1. BaPb3Ca4Te8 (space group I4/mmm, No. 139): PBEsol mean electron mass 0.14 electron masses
2. YCu4Ga8 (space group C2/m, No. 12): HSE06 density of states within about 0.4 eV of the Fermi level 0.232 states/eV per atom
3. ordered Hf1.5Zr1.5O (space group P1, No. 1): MS-PBEl (remark: doubtful: it includes the strain energy of another functional's geometry) energy of mixing from Zr3O and Hf3O in the R-3c structure 2.944 meV/atom
4. Sr2CN2F2 (space group P-3m1): GAM mean electron mass 0.61 electron masses
5. L12 CrPt3 (space group Pm-3m): LDA net moment 0.64 μB per atom [lab value: saturation moment per atom = 0.545 μB (Cu3Au type, 0 K, ordered state)]
6. Ca8As5P (space group I-4), Si substituting for As (site 1 of 2), 1 in 10: TM density of states within about 0.4 eV of the Fermi level 0.509 states/eV per atom
7. (001)-oriented Hf2Au8Zn surface (space group Immm, No. 71), 19.0 Å film: r2SCAN surface energy 1.45 J/m²
8. (100)-oriented ScAlO3 perovskite surface (space group Pnma, No. 62), 7.8 Å film: LDA electron affinity 3.59 eV
9. ordered In0.25Ga0.25Al0.5P (space group P-4m2, No. 115), neutral missing aluminum atom (site 2 of 3), 32-atom cell, from the pure elements: r2SCAN defect formation energy 4.29 eV
10. Sr2FePbO6 (space group P21/c, No. 14): LDA (remark: not the ground state) density of states within about 0.4 eV of the Fermi level 0.279 states/eV per atom, spin polarisation near the Fermi level -45.37 %, largest spin moment on one atom 2.752 μB
11. BaPtGa3, slab cut parallel to the (100) plane, about 11 Å thick, with Ge for the outermost Ga: HSE12s density of states within about 0.2 eV of the Fermi level 0.460 states/eV per atom
12. ordered TaMo0.5W0.5S4 (space group Pmm2, No. 25): LDA energy of formation -1.15 eV per atom
13. MgAuSb, slab cut parallel to the (110) plane, about 11 Å thick (on the ordered crystal's own axes), with Cd for the outermost Mg: r2SCAN (remark: doubtful) work function 4.47 eV
14. KSrNb2O6 (space group Cmmm, No. 65), boron at the oxygen position (site 2 of 2), 1 in 18: HSE06 substitution energy 8.30 eV
15. CsMnBiCl6 (space group P312), (11-20) surface, 13.7 Å film: PBEsol ionization potential 5.66 eV
16. Pt3In8Ga (space group Pm-3m, No. 221), neutral indium antisite on the platinum site, 24-atom cell: rMS-RPBEl density of states within about 0.4 eV of the Fermi level 0.306 states/eV per atom